Relaxed structures from a DFT study of interstitial Ni at the C core of the Frank partial of vacancy type in SiC (P63mc)

They can include metastable forms and reference structures, such as a clean host or a free molecule. Learned potentials proposed many of the starting structures, and made any amorphous part.

The defect in the dipole's cell (C360NiSi360), relaxed in r2SCAN:
721
Lattice="15.9459 -19.0004 0.0069 16.0182 19.0004 0.1043 0 0 12.3107" pbc="T T T"
Si 21.262 -10.878 0.05
C 15.937 -9.072 0.031
C 14.202 -6.49 0.044
C 21.253 -8.992 0.055
Si 19.474 -8.431 0.05
Si 24.799 -8.041 0.065
C 19.483 -6.544 0.071
Si 15.987 -5.929 0.065
Si 21.238 -5.865 0.075
C 16.039 -4.06 0.098
C 21.256 -3.999 0.094
C 10.719 -3.71 0.054
Si 17.801 -3.437 0.106
Si 12.559 -3.339 0.093
C 17.882 -1.564 0.145
Si 21.361 -0.913 0.15
C 8.993 2.864 0.116
Si 10.738 3.743 0.148
Si 21.247 3.991 0.146
Si 16.034 4.056 0.149
C 10.689 5.602 0.114
Si 7.114 5.75 0.071
C 16.011 5.93 0.121
C 21.274 5.851 0.106
Si 12.458 6.373 0.117
Si 17.77 6.572 0.114
C 7.124 7.657 0.067
C 12.468 8.251 0.096
C 17.768 8.465 0.091
Si 10.66 8.679 0.087
Si 15.991 9.078 0.091
C 10.663 10.561 0.066
C 12.707 -1.514 0.174
Si 10.998 -0.872 0.217
Si 16.143 -0.935 0.152
C 16.133 0.93 0.185
Si 14.397 1.549 0.195
Si 19.54 1.551 0.219
C 14.297 3.409 0.156
C 19.492 3.422 0.154
C 11.06 0.917 0.273
C 21.277 0.916 0.302
Si 9.243 1.023 0.373
Si 6.35 0.249 1.194
C 25.254 0.462 1.348
C 8.009 -3.315 1.402
Si 4.464 -2.299 1.422
C 4.491 -0.348 1.354
Si 0.778 0.329 1.437
C 16.773 -16.748 1.48
C 18.61 -14.192 1.529
C 13.228 -14.036 1.505
Si 15.026 -13.485 1.519
C 15.04 -11.568 1.546
C 9.73 -11.1 1.518
Si 13.285 -10.822 1.537
C 7.946 -8.392 1.496
Si 11.518 -8.15 1.534
C 11.53 -6.271 1.547
C 6.173 -5.674 1.476
Si 7.98 -5.223 1.459
C 2.63 -2.896 1.451
Si 24.229 -1.104 1.54
C 30.883 -0.304 1.545
Si 27.179 0.532 1.483
C 6.345 2.298 1.482
Si 2.655 2.887 1.482
Si 20.399 -13.508 1.556
C 20.398 -11.581 1.579
Si 18.605 -10.99 1.566
C 18.599 -9.092 1.583
C 13.269 -8.931 1.553
C 23.925 -8.748 1.603
Si 16.83 -8.454 1.577
Si 22.119 -8.304 1.598
C 16.847 -6.566 1.602
C 22.119 -6.436 1.611
Si 18.613 -5.935 1.613
Si 13.348 -5.835 1.584
Si 23.867 -5.711 1.602
C 18.651 -4.063 1.64
C 13.412 -3.987 1.625
C 23.845 -3.891 1.599
Si 15.193 -3.419 1.642
Si 20.4 -3.404 1.641
Si 9.831 -3.014 1.595
Si 25.497 -2.977 1.594
C 29.106 -2.933 1.569
C 27.36 2.522 1.567
Si 29.18 3.028 1.581
Si 8.041 3.306 1.63
Si 23.875 3.801 1.578
C 8.027 5.217 1.619
C 23.93 5.647 1.589
Si 25.752 6.004 1.602
Si 9.777 6.094 1.645
Si 20.414 6.509 1.643
C 9.796 7.979 1.628
Si 7.982 8.374 1.608
C 15.123 8.422 1.634
C 20.417 8.392 1.621
Si 23.993 8.721 1.606
Si 13.329 8.939 1.631
Si 18.655 9.079 1.625
C 13.319 10.84 1.609
C 18.643 10.978 1.607
Si 11.511 11.296 1.603
Si 22.206 11.415 1.602
Si 16.859 11.634 1.605
C 11.496 13.212 1.59
C 16.843 13.558 1.586
Si 13.216 14.087 1.583
Si 18.642 14.177 1.58
Si 14.966 16.756 1.559
C 15.293 -1.555 1.688
C 20.495 -1.544 1.682
Si 13.569 -0.918 1.709
Si 18.736 -0.937 1.69
C 13.582 0.924 1.743
C 18.699 0.928 1.748
Si 16.961 1.561 1.726
C 11.684 3.319 1.697
C 16.896 3.438 1.692
C 22.09 3.36 1.689
Si 13.413 3.988 1.691
Si 18.641 4.056 1.689
C 13.373 5.84 1.66
C 18.64 5.932 1.657
Si 15.126 6.535 1.656
C 9.978 -1.183 1.78
Si 11.844 1.505 1.788
Si 22.166 1.515 1.881
C 8.798 -0.063 1.991
C 7.325 -0.535 2.524
Si 24.475 1.276 2.833
Si 7.208 -2.494 2.913
Si 3.563 0.315 2.924
C 14.034 -16.69 3.011
Si 15.866 -16.094 3.022
Si 12.379 -13.297 3.047
Si 8.854 -7.862 3.032
C 8.85 -5.975 3.002
Si 5.326 -4.947 3.008
C 5.364 -3 2.965
C 1.711 -0.319 2.964
C 28.053 -0.269 3.044
C 3.581 2.246 3.01
Si 5.401 2.919 3.033
C 15.908 -14.169 3.054
Si 17.707 -13.55 3.069
C 17.715 -11.632 3.098
C 12.383 -11.385 3.072
Si 15.941 -10.967 3.09
Si 21.263 -10.882 3.125
Si 10.638 -10.572 3.06
C 15.937 -9.072 3.109
C 21.253 -8.994 3.132
C 10.606 -8.684 3.067
Si 14.18 -8.366 3.1
Si 19.474 -8.432 3.128
Si 24.799 -8.042 3.142
C 14.201 -6.489 3.124
C 19.483 -6.545 3.149
C 24.801 -6.171 3.14
Si 15.986 -5.929 3.143
Si 10.674 -5.582 3.083
Si 26.521 -5.27 3.136
C 10.735 -3.722 3.122
Si 22.993 -3.317 3.137
C 26.492 -3.34 3.13
Si 28.155 -2.334 3.103
C 23.157 -1.42 3.111
Si 29.951 0.357 3.079
C 24.695 3.094 3.096
Si 26.539 3.326 3.115
C 5.377 4.88 3.084
C 26.598 5.248 3.138
Si 7.116 5.747 3.145
Si 23.073 6.33 3.139
C 7.126 7.655 3.144
C 23.076 8.204 3.145
C 10.663 10.561 3.144
C 21.306 10.846 3.142
C 15.974 10.981 3.147
Si 14.174 11.551 3.143
Si 19.541 11.589 3.142
C 14.147 13.493 3.125
C 19.535 13.511 3.122
Si 15.928 14.188 3.12
C 15.899 16.119 3.099
Si 17.721 16.755 3.087
Si 21.238 -5.865 3.153
C 16.037 -4.06 3.178
C 21.256 -3.999 3.172
Si 17.8 -3.437 3.185
Si 12.568 -3.343 3.167
C 17.88 -1.565 3.225
C 12.723 -1.519 3.246
Si 16.14 -0.936 3.233
Si 21.361 -0.913 3.228
C 8.995 2.858 3.192
C 14.294 3.407 3.236
C 19.492 3.422 3.232
Si 10.737 3.74 3.224
Si 21.247 3.991 3.224
Si 16.032 4.055 3.228
C 10.689 5.6 3.191
C 16.01 5.929 3.199
C 21.274 5.852 3.184
Si 12.457 6.372 3.194
Si 17.77 6.571 3.192
C 12.468 8.251 3.173
C 17.768 8.464 3.168
Si 10.66 8.679 3.164
Si 21.321 8.956 3.155
Si 15.991 9.077 3.168
Si 11.02 -0.879 3.285
C 11.068 0.911 3.346
C 16.13 0.929 3.266
Si 14.393 1.547 3.277
Si 19.54 1.551 3.297
C 21.277 0.916 3.38
Si 9.252 1.013 3.431
Si 6.417 0.255 4.208
C 8.051 -3.4 4.449
C 4.476 -0.366 4.4
C 25.256 0.462 4.425
Si 7.996 -5.266 4.523
C 2.615 -2.905 4.525
Si 4.438 -2.332 4.468
Si 0.776 0.327 4.508
C 16.776 -16.75 4.556
C 18.613 -14.194 4.605
C 13.229 -14.037 4.582
Si 15.027 -13.486 4.596
Si 20.403 -13.512 4.631
C 15.04 -11.568 4.623
C 9.73 -11.1 4.596
Si 18.606 -10.993 4.643
Si 13.285 -10.822 4.615
C 13.268 -8.932 4.631
C 7.949 -8.39 4.576
Si 11.517 -8.151 4.614
C 11.527 -6.271 4.629
C 6.175 -5.681 4.553
C 29.107 -2.934 4.647
Si 24.23 -1.104 4.617
C 30.883 -0.305 4.621
Si 27.181 0.532 4.56
C 6.356 2.305 4.557
C 27.361 2.522 4.644
Si 2.656 2.887 4.554
Si 14.967 16.755 4.636
C 20.399 -11.584 4.656
C 18.599 -9.094 4.66
C 23.925 -8.748 4.68
Si 16.831 -8.455 4.655
Si 22.119 -8.305 4.675
C 16.847 -6.567 4.68
C 22.119 -6.437 4.688
Si 18.613 -5.936 4.691
Si 13.345 -5.835 4.665
Si 23.867 -5.711 4.679
C 18.651 -4.063 4.718
C 13.407 -3.986 4.709
C 23.845 -3.891 4.676
Si 15.19 -3.419 4.723
Si 20.4 -3.404 4.719
Si 9.853 -3.041 4.663
Si 25.498 -2.977 4.671
Si 29.182 3.028 4.658
Si 8.039 3.307 4.703
Si 23.875 3.801 4.656
C 8.029 5.217 4.695
C 23.931 5.647 4.667
C 13.37 5.837 4.738
C 18.64 5.932 4.735
Si 25.752 6.004 4.68
Si 9.776 6.094 4.722
Si 15.124 6.534 4.734
Si 20.414 6.509 4.721
C 9.797 7.978 4.706
Si 7.982 8.373 4.684
C 15.122 8.421 4.711
C 20.417 8.392 4.699
Si 23.994 8.722 4.685
Si 13.328 8.938 4.708
Si 18.655 9.078 4.703
C 13.319 10.839 4.686
C 18.643 10.978 4.684
Si 11.511 11.296 4.68
Si 22.204 11.411 4.679
Si 16.858 11.632 4.683
C 11.496 13.212 4.668
C 16.84 13.554 4.663
Si 13.216 14.087 4.66
Si 18.637 14.17 4.656
C 15.288 -1.555 4.771
C 20.495 -1.544 4.76
C 10.02 -1.211 4.838
Si 13.56 -0.92 4.793
Si 18.736 -0.937 4.769
C 13.571 0.923 4.826
C 18.699 0.928 4.826
Si 16.961 1.561 4.805
C 11.676 3.314 4.778
C 16.896 3.438 4.77
C 22.091 3.36 4.767
Si 13.408 3.985 4.77
Si 18.641 4.056 4.766
Si 11.828 1.498 4.871
C 8.816 -0.138 5.043
Si 22.167 1.515 4.958
C 7.448 -0.802 5.319
Si 7.256 -2.578 5.922
Si 24.476 1.276 5.91
C 5.346 -3.01 6.034
C 1.694 -0.324 6.044
Si 3.513 0.341 6.025
C 14.035 -16.69 6.088
Si 15.866 -16.095 6.1
C 15.909 -14.17 6.131
Si 17.708 -13.551 6.147
Si 12.379 -13.297 6.125
C 12.383 -11.384 6.149
Si 10.637 -10.571 6.138
C 10.604 -8.682 6.147
Si 8.851 -7.857 6.119
C 8.842 -5.964 6.098
Si 5.321 -4.953 6.085
Ni 5.675 -0.737 6.126
C 28.054 -0.269 6.121
C 3.576 2.254 6.093
Si 5.399 2.914 6.109
C 17.715 -11.633 6.175
Si 15.941 -10.967 6.167
Si 21.264 -10.882 6.202
C 15.937 -9.073 6.187
C 21.253 -8.995 6.209
Si 14.18 -8.366 6.178
Si 19.474 -8.433 6.205
Si 24.799 -8.042 6.22
C 14.201 -6.49 6.202
C 19.483 -6.545 6.226
C 24.801 -6.171 6.217
Si 15.986 -5.93 6.221
Si 21.238 -5.865 6.23
Si 10.669 -5.581 6.17
Si 26.521 -5.27 6.213
C 21.256 -3.999 6.249
C 10.722 -3.72 6.217
Si 22.993 -3.317 6.214
C 26.493 -3.34 6.207
Si 28.155 -2.334 6.18
C 23.158 -1.42 6.188
Si 29.952 0.357 6.157
C 24.695 3.094 6.173
Si 26.54 3.326 6.192
C 5.379 4.876 6.164
C 26.599 5.248 6.215
Si 7.117 5.747 6.222
Si 23.073 6.33 6.217
C 7.126 7.654 6.221
C 23.076 8.204 6.223
C 17.768 8.464 6.246
Si 10.659 8.679 6.242
Si 21.321 8.956 6.234
Si 15.991 9.076 6.246
C 10.663 10.561 6.221
C 21.305 10.846 6.222
C 15.974 10.98 6.225
Si 14.174 11.55 6.221
Si 19.54 11.586 6.22
C 14.146 13.492 6.202
C 19.531 13.508 6.2
Si 15.926 14.186 6.198
C 15.897 16.117 6.178
Si 17.719 16.75 6.168
C 16.037 -4.06 6.256
Si 17.799 -3.437 6.263
Si 12.559 -3.342 6.253
C 17.879 -1.564 6.303
C 12.703 -1.516 6.336
Si 16.139 -0.936 6.312
Si 21.361 -0.913 6.305
C 16.129 0.929 6.343
C 8.965 2.843 6.274
C 14.294 3.407 6.312
C 19.492 3.422 6.309
Si 10.724 3.734 6.304
Si 21.248 3.991 6.301
Si 16.032 4.055 6.305
C 10.683 5.597 6.27
C 16.009 5.929 6.277
C 21.275 5.852 6.262
Si 12.455 6.369 6.272
Si 17.769 6.571 6.27
C 12.467 8.249 6.251
Si 10.991 -0.881 6.374
C 11.024 0.909 6.429
Si 14.391 1.547 6.354
Si 19.541 1.552 6.375
C 21.277 0.916 6.458
Si 9.188 0.982 6.511
C 25.256 0.462 7.502
C 16.773 -16.749 7.636
C 6.168 -5.676 7.634
Si 7.976 -5.23 7.617
C 8.003 -3.324 7.559
C 2.611 -2.907 7.607
Si 4.431 -2.324 7.617
C 4.357 -0.34 7.622
Si 0.769 0.327 7.599
Si 27.181 0.532 7.637
Si 2.651 2.89 7.644
C 18.611 -14.191 7.685
C 13.23 -14.037 7.66
Si 15.027 -13.486 7.673
Si 20.399 -13.507 7.71
C 15.04 -11.568 7.701
C 20.399 -11.581 7.733
C 9.73 -11.099 7.674
Si 18.605 -10.991 7.721
Si 13.285 -10.822 7.693
C 18.599 -9.093 7.738
C 13.268 -8.931 7.709
Si 16.831 -8.455 7.733
C 7.946 -8.39 7.657
Si 11.517 -8.15 7.693
C 11.526 -6.27 7.71
Si 13.345 -5.834 7.744
Si 25.498 -2.978 7.749
C 29.106 -2.935 7.725
Si 24.23 -1.104 7.695
C 30.88 -0.305 7.701
Si 6.185 0.452 7.702
C 6.312 2.375 7.703
C 27.361 2.522 7.721
Si 29.182 3.028 7.736
Si 23.875 3.801 7.733
C 23.931 5.647 7.745
C 11.495 13.212 7.746
C 16.838 13.553 7.741
Si 13.215 14.086 7.738
Si 18.634 14.169 7.734
Si 14.965 16.754 7.715
C 23.925 -8.748 7.757
Si 22.119 -8.305 7.753
C 16.848 -6.567 7.757
C 22.119 -6.437 7.766
Si 18.613 -5.936 7.768
Si 23.867 -5.712 7.757
C 18.651 -4.063 7.795
C 13.406 -3.986 7.788
C 23.846 -3.891 7.753
Si 15.189 -3.419 7.801
Si 20.4 -3.404 7.796
Si 9.822 -3.017 7.755
C 15.285 -1.554 7.848
C 20.495 -1.543 7.837
Si 18.737 -0.937 7.846
Si 8.041 3.32 7.799
C 16.896 3.438 7.847
C 22.091 3.36 7.845
Si 13.407 3.985 7.845
Si 18.641 4.056 7.844
C 8.026 5.222 7.778
C 13.369 5.837 7.816
C 18.64 5.932 7.812
Si 25.752 6.004 7.758
Si 9.776 6.096 7.801
Si 15.124 6.534 7.812
Si 20.414 6.509 7.798
C 9.796 7.979 7.784
Si 7.981 8.374 7.762
C 15.122 8.421 7.789
C 20.417 8.392 7.777
Si 23.993 8.722 7.764
Si 13.328 8.938 7.786
Si 18.655 9.078 7.781
C 13.319 10.839 7.764
C 18.642 10.977 7.763
Si 11.51 11.296 7.758
Si 22.204 11.414 7.758
Si 16.857 11.631 7.76
C 9.943 -1.183 7.943
Si 13.557 -0.918 7.871
C 13.565 0.925 7.899
C 18.699 0.928 7.903
Si 11.819 1.499 7.943
Si 16.962 1.562 7.881
C 11.675 3.315 7.852
Si 22.167 1.515 8.035
C 8.749 -0.058 8.171
C 7.279 -0.518 8.815
Si 7.174 -2.493 9.046
Si 24.476 1.276 8.988
C 5.344 -3.003 9.136
C 1.675 -0.319 9.144
Si 3.5 0.321 9.139
C 14.033 -16.69 9.167
Si 15.863 -16.094 9.18
C 15.908 -14.169 9.209
Si 17.706 -13.548 9.227
Si 12.379 -13.296 9.202
C 12.382 -11.383 9.227
Si 15.94 -10.966 9.245
Si 10.636 -10.569 9.216
C 10.601 -8.679 9.225
Si 8.849 -7.851 9.195
C 8.837 -5.952 9.173
Si 10.666 -5.573 9.245
Si 5.315 -4.949 9.166
C 28.052 -0.27 9.2
Si 29.948 0.357 9.237
C 3.561 2.257 9.185
Si 5.368 2.968 9.235
C 17.715 -11.631 9.253
Si 21.262 -10.88 9.281
C 15.937 -9.072 9.264
C 21.252 -8.993 9.287
Si 14.18 -8.366 9.255
Si 19.474 -8.431 9.283
Si 24.799 -8.042 9.297
C 14.201 -6.489 9.28
C 19.484 -6.545 9.304
C 24.8 -6.171 9.295
Si 15.986 -5.929 9.299
Si 21.238 -5.865 9.308
Si 26.521 -5.27 9.291
C 16.038 -4.06 9.333
C 21.256 -3.999 9.327
C 10.715 -3.709 9.291
Si 17.8 -3.437 9.34
Si 12.555 -3.338 9.329
Si 22.993 -3.317 9.292
C 26.492 -3.34 9.285
Si 28.154 -2.335 9.259
C 23.158 -1.421 9.266
C 24.695 3.094 9.251
Si 26.54 3.326 9.27
C 5.366 4.904 9.257
C 26.599 5.248 9.293
C 10.687 5.602 9.348
Si 7.114 5.755 9.306
C 21.275 5.852 9.339
Si 23.073 6.33 9.295
Si 17.77 6.571 9.347
C 7.125 7.658 9.3
C 23.076 8.204 9.301
C 12.468 8.251 9.329
C 17.768 8.464 9.324
Si 10.659 8.68 9.32
Si 21.321 8.957 9.312
Si 15.991 9.077 9.324
C 10.663 10.561 9.299
C 21.305 10.848 9.3
C 15.974 10.981 9.304
Si 14.174 11.55 9.299
Si 19.539 11.587 9.298
C 14.145 13.492 9.28
C 19.528 13.509 9.278
Si 15.925 14.187 9.277
C 15.894 16.116 9.258
Si 17.713 16.754 9.254
C 17.88 -1.564 9.379
C 12.695 -1.512 9.409
Si 16.14 -0.935 9.387
Si 21.362 -0.913 9.382
C 16.128 0.93 9.418
Si 14.391 1.549 9.428
C 8.985 2.864 9.356
C 14.294 3.408 9.388
C 19.493 3.422 9.387
Si 10.734 3.742 9.383
Si 21.248 3.991 9.379
Si 16.032 4.056 9.381
C 16.01 5.929 9.354
Si 12.457 6.372 9.35
Si 10.982 -0.872 9.452
C 11.044 0.916 9.511
C 21.278 0.916 9.535
Si 19.542 1.552 9.452
Si 9.223 1.02 9.611
Si 6.348 0.253 10.497
C 7.999 -3.309 10.63
C 4.478 -0.345 10.612
C 25.255 0.462 10.58
C 16.766 -16.747 10.718
C 13.229 -14.036 10.737
C 7.946 -8.387 10.733
C 6.168 -5.672 10.711
Si 7.974 -5.219 10.691
C 2.624 -2.897 10.685
Si 4.453 -2.297 10.666
Si 0.759 0.328 10.682
Si 27.179 0.532 10.716
C 6.336 2.308 10.733
Si 2.643 2.893 10.725
C 18.606 -14.187 10.766
Si 15.026 -13.485 10.752
Si 20.392 -13.495 10.797
C 15.04 -11.567 10.778
C 20.395 -11.573 10.815
C 9.729 -11.099 10.751
Si 18.603 -10.988 10.8
Si 13.284 -10.821 10.77
C 18.598 -9.091 10.816
C 13.267 -8.93 10.786
C 23.925 -8.747 10.836
Si 16.83 -8.454 10.81
Si 22.119 -8.304 10.831
Si 11.516 -8.148 10.769
C 16.848 -6.566 10.834
C 22.119 -6.436 10.844
C 11.525 -6.267 10.784
Si 18.613 -5.935 10.845
Si 13.345 -5.833 10.819
Si 23.867 -5.711 10.835
C 23.845 -3.891 10.831
Si 9.822 -3.011 10.832
Si 25.498 -2.977 10.827
C 29.105 -2.935 10.803
Si 24.23 -1.104 10.773
C 30.873 -0.305 10.784
C 27.36 2.522 10.799
Si 29.181 3.028 10.814
Si 23.875 3.801 10.811
C 23.931 5.647 10.822
Si 25.752 6.004 10.836
Si 7.981 8.376 10.841
Si 23.993 8.723 10.841
C 13.319 10.84 10.842
C 18.642 10.978 10.841
Si 11.51 11.296 10.836
Si 22.204 11.417 10.836
Si 16.858 11.634 10.838
C 11.495 13.212 10.824
C 16.841 13.557 10.819
Si 13.215 14.086 10.816
Si 18.639 14.176 10.813
Si 14.964 16.755 10.795
C 18.652 -4.063 10.872
C 13.406 -3.985 10.862
Si 15.189 -3.418 10.876
Si 20.401 -3.404 10.874
C 15.286 -1.554 10.922
C 20.496 -1.543 10.915
Si 13.558 -0.917 10.944
Si 18.737 -0.937 10.922
Si 8.037 3.313 10.87
C 11.682 3.319 10.93
C 16.896 3.439 10.924
C 22.091 3.36 10.922
Si 13.412 3.988 10.923
Si 18.641 4.056 10.921
C 8.026 5.221 10.855
C 13.372 5.84 10.893
C 18.64 5.932 10.89
Si 9.776 6.096 10.879
Si 15.125 6.535 10.889
Si 20.414 6.509 10.876
C 9.796 7.98 10.861
C 15.123 8.422 10.867
C 20.417 8.392 10.854
Si 13.329 8.939 10.864
Si 18.655 9.078 10.859
C 9.959 -1.181 11.023
C 13.576 0.925 10.976
C 18.699 0.928 10.98
Si 11.836 1.504 11.022
Si 16.962 1.562 10.957
Si 22.167 1.515 11.114
C 8.777 -0.064 11.257
C 7.296 -0.552 11.84
Si 7.19 -2.505 12.134
Si 24.475 1.276 12.066
C 14.031 -16.69 12.246
C 8.838 -5.949 12.246
Si 5.318 -4.944 12.243
C 5.351 -2.997 12.205
C 1.705 -0.319 12.202
Si 3.553 0.315 12.173
C 3.574 2.248 12.249
Si 15.861 -16.092 12.259
C 15.906 -14.168 12.288
Si 17.704 -13.547 12.306
Si 12.378 -13.296 12.28
C 17.713 -11.63 12.332
C 12.382 -11.383 12.305
Si 15.94 -10.966 12.323
Si 10.636 -10.569 12.293
C 10.602 -8.679 12.301
Si 14.18 -8.366 12.332
Si 8.849 -7.849 12.271
Si 10.668 -5.573 12.321
Si 28.153 -2.334 12.337
C 23.158 -1.42 12.344
C 28.05 -0.27 12.279
Si 29.946 0.357 12.316
Si 5.392 2.927 12.276
C 24.695 3.094 12.329
Si 26.54 3.326 12.348
C 5.374 4.885 12.322
C 15.9 16.119 12.335
Si 17.724 16.755 12.327
C 24.8 -6.171 12.373
Si 26.521 -5.27 12.369
Si 22.993 -3.317 12.37
C 26.492 -3.34 12.363
C 26.598 5.248 12.371
Si 23.072 6.329 12.372
C 23.075 8.203 12.377
Si 21.321 8.957 12.389
C 21.305 10.848 12.377
C 15.975 10.982 12.381
Si 14.174 11.551 12.377
Si 19.54 11.589 12.376
C 14.147 13.494 12.358
C 19.531 13.511 12.355
Si 15.928 14.189 12.354
